{"compound": "ordered Mg0.75Cd0.25O", "space_group": "P-6m2", "method": "SevenNet-l3i5 (machine-learned potential)", "ΔE_f [eV per atom]": -2.16}
{"compound": "LiNaS", "space_group": "P4/nmm", "method": "DFT-r2SCAN", "ΔE_f [eV per atom]": -1.42}
{"compound": "Mg2CdZnSe4", "space_group": "R3m", "method": "PBEsol+D3(BJ)", "ΔE_f [eV per atom]": -0.84}
{"compound": "CdSnF6", "space_group": "P312", "method": "DFT-PBEsol", "ΔE_f [eV per atom]": -2.38}
{"compound": "CuLa2Ca", "space_group": "P4/mmm", "method": "mBEEF", "ΔE_f [eV per atom]": -0.08}
{"compound": "NiPt2CoFe2", "space_group": "P4mm", "method": "MACE-MPA-0 (machine-learned potential)", "ΔE_f [eV per atom]": -0.10}
{"compound": "Al3Mo8B", "space_group": "P422", "method": "DFT-PBEsol", "ΔE_f [eV per atom]": -0.01}
{"compound": "HfPd2Cu", "space_group": "I4/mmm", "method": "DFT-r2SCAN", "ΔE_f [eV per atom]": -0.65}
{"compound": "CdPb6Se7", "space_group": "I4/mmm", "method": "WC", "remark": "doubtful: it includes the strain energy of another functional's geometry", "ΔE_f [eV per atom]": -0.51}
{"compound": "In3Cu2Sc", "space_group": "P6/mmm", "method": "PET-OMat-S (machine-learned potential)", "ΔE_f [eV per atom]": 0.03}
{"compound": "Ir2RuSi2", "space_group": "P-3m1", "method": "r²SCAN+rVV10", "ΔE_f [eV per atom]": -0.59}
{"compound": "AlB3PNAs2", "space_group": "Cm", "method": "r²SCAN+SOC", "ΔE_f [eV per atom]": 0.00}
{"compound": "SnLa4P", "space_group": "P4/mmm", "method": "MS2", "ΔE_f [eV per atom]": -0.75}
{"compound": "sodium indate (NaInO2)", "space_group": "R3m", "method": "DFT-r2SCAN", "ΔE_f [eV per atom]": -1.86}
{"compound": "dimanganese nitride (Mn2N)", "space_group": "P63/mmc", "method": "LAK", "ΔE_f [eV per atom]": 0.37}
{"compound": "TiMnPb", "space_group": "P63/mmc", "method": "DFT-r2SCAN", "remark": "doubtful", "ΔE_f [eV per atom]": -0.07}